1. monoclinic Hf2N2O in P21/m: HSEsol calculated minimum direct band gap 2.798 eV
2. orthorhombic GeO8Si2Sn in Cmm2, biaxial ε∥ = -2%, (001) plane: PBE directional harmonic mean hole mass ⟨1/mh*⟩⁻¹ 1.445 m₀, strain-induced change in total energy 8.891 meV atom⁻¹, mean in-plane stress (negative in compression) -7.730 GPa
3. HfSSe, freestanding sheet, uniaxial strain of +1.6% parallel to the shortest primitive vector: r2SCAN (remark: doubtful) CBM effective mass 0.39 m₀
4. monoclinic N5NbTi2Zr2 in C2/m: SCAN density of states within about 0.2 eV of the Fermi energy 0.379 states/eV per atom
5. tetragonal GeHf3O8 in P4/mmm: HSEsol calculated minimum direct band gap 1.212 eV
6. trigonal MoS3Se3Sn2 in P3m1: PET-OMat-S (machine-learned potential) (remark: doubtful: it includes the strain energy of another functional's geometry) heat of formation -0.3 eV atom⁻¹
7. cubic Laves phase Ni2Zr: MACE-MPA-0 (machine-learned potential) heat of formation -0.4 eV atom⁻¹
8. monoclinic NiP2: LDA (remark: doubtful: the gap is so narrow that the bands may be inverted) directional harmonic mean hole mass ⟨1/mh*⟩⁻¹ 0.095 m₀